Simulation summary

[B2GP-PLYP-D3(BJ)//ωB97X-D3(BJ)] reaction SnF₄(OH₂)(g) + e⁻ → SnF₃(OH₂)⁺(g) + F(g) + 2e⁻ (remark: not checked against measurements): 0 K thermochemical threshold energy = 12.95 eV
[harmonic transition-state theory on optB88-vdW//rev-vdW-DF2] Al(C₂H₅)I(ads) → AlI(ads) + C₂H₅(ads) on Al-terminated theta-CuAl₂(001) (remark: the same calculation in rev-vdW-DF2 missed its lab check on barriers): log10(k_f/s⁻¹) at 200 °C = 6.5, log10(k_f/s⁻¹) at 300 °C = 7.5, log10(k_f/s⁻¹) at 400 °C = 8.2, log10 of the reverse reaction rate per site in s⁻¹ at unit coverages and 300 °C = 9.3
[HSE06 (partly with r2SCAN force constants) + T-matrix and Boltzmann transport] 4H-SiC, Mo on the C site (MoC), 4H phase, 1×10²⁰ cm⁻³ of off-center Mo_C(h) in the +2 charge state, akin to a vacancy-interstitial complex, without electron-phonon scattering, orientationally averaged (remark: the same calculation in r2SCAN missed its lab check on dopants that give free carriers; the defect's scattering is probably a little low; from a small supercell, whose images affect the defect strongly): phonon thermal conductivity degradation (T = 300 K) = 73 %, additional thermal resistivity at 300 K = 5.8 m K/kW
[HSE06 on r2SCAN geometries] amorphous In-Ga-Zn oxide (In:Ga:Zn = 4:2:3), H atom (of a hydroxyl; nearest O at 0.967 and 2.31 Å; its O has Zn at 1.97 Å (which has 4 O), In at 2.11 Å (5 O)) at interstitial H (charge +1; as a hydroxyl; nearest metals Zn at 2.5 Å, In at 2.6 Å, Ga at 2.6 Å, In at 3.3 Å and Ga at 3.4 Å) (remark: such values missed their lab check, which had only other elements; a learned potential made the glass; includes a lasting rearrangement of the glass): ²H quadrupolar coupling constant (C_Q) = 0.301 MHz, electric-field-gradient (EFG) asymmetry η = 0.03
[transition-state theory on ωB97M(2)//PBE0-D3(BJ)] gas-phase reaction GaH2(NEt2) → GaH3 + EtN=CHMe (remark: not checked against measurements): log10 of the high-pressure-limit rate constant in s⁻¹ at 200 °C = -3.0, log10 of the high-pressure-limit rate constant in s⁻¹ at 300 °C = -0.1, log10 of the high-pressure-limit rate constant in s⁻¹ at 400 °C = 1.9
[HSE06 + Boltzmann transport with a constant relaxation time] LuAg₄ intermetallic [I4/m], at the r2SCAN equilibrium geometry (remark: the same calculation in r2SCAN missed its lab check on Hall coefficients for a constant mean free path; a component's sign depends on the scattering that is assumed): ordinary R_H at 295 K (H ∥ a, low-field limit, negative if electron-like) = 1.13 ×10⁻¹⁰ m³/C, weak-field ordinary Hall constant at 295 K for a c-axis field (positive if hole-like) = -1.19 ×10⁻¹⁰ m³/C, orientationally averaged weak-field ordinary Hall coefficient at 295 K = 0.358 ×10⁻¹⁰ m³/C
[r2SCAN on r2SCAN+rVV10 geometries] pristine tungsten (110) substrate, C atom (in C2H6N; bonded to 3 H and N; one of 2 alike) of reacted Ta(NMe2)5 (split into C8H24N4Ta (on W) and C2H6N (on W)), adsorbate coverage of 0.88 per nm² (remark: other products may be lower): C Bader charge (ground state) = 0.33 e, Bader charge of C with the core hole (hole charge included) = -0.80 e, ΔN_Bader of the adsorbate (core-hole state minus ground state, overestimates charge transfer) = 0.60, initial-state C 1s CLS range over like atoms (max − min) = 0.22 eV
[ωB97M-V//ωB97X-D3(BJ)] gas-phase dissociation RhMe(CO)4⁺ → Rh(CO)4 + CH3⁺ (remark: not checked against measurements): dissociation energy at 0 K = 4.12 eV